With DFT (PBEsol), we obtain for BGaP2 (P3m1) a frequency of the lowest Γ-point optical mode (negative values denote imaginary frequencies) of 114.6 cm-1. With PET-MAD-S 1.6 (machine-learned potential), we obtain for ordered HgS0.25Se0.75 (P3m1) a frequency of the lowest Γ-point optical mode (negative values denote imaginary frequencies) of 21.57 cm-1. Calculations on AuCoGe4Ni2 (Pm) with MACE-MPA-0 (machine-learned potential) yield a frequency of the lowest Γ-point optical mode (negative values denote imaginary frequencies) of 64.76 cm-1. Calculations on Bi2O8SbV (I-4) with PET-OMAD-S (machine-learned potential) yield a frequency of the lowest Γ-point optical mode (negative values denote imaginary frequencies) of 61.99 cm-1. Calculations on ordered Ga0.6Al0.4As (R3m) with GFN1-xTB (tight binding) yield a frequency of the lowest Γ-point optical mode (negative values denote imaginary frequencies) of 35.25 cm-1. With PET-OMat-S (machine-learned potential), we obtain for copper chromium disulfide (CuCrS2) (R3m) ((0001) biaxial strain, ε = +2%) a frequency of the lowest Γ-point optical mode (negative values denote imaginary frequencies) of 68.07 cm-1. With DFT (PBEsol), we obtain for F4FeMg (Cmmm) (-1.5% [001] uniaxial strain) (remark: doubtful) a frequency of the lowest Γ-point optical mode (negative values denote imaginary frequencies) of -49.18 cm-1. With rev-vdW-DF2, we obtain for ordered AlTe0.5Se0.5 (R3m) a frequency of the lowest Γ-point optical mode (negative values denote imaginary frequencies) of 56.25 cm-1.